- ferroelectric orthorhombic HfO2, scandium at the hafnium position adjacent to nitrogen at the oxygen position (Sc_Hf–N_O), q = +1, 3-coordinate O site, point group C1: PBEsol at r2SCAN's lattice length of the defect's N-O bond 1.391 Å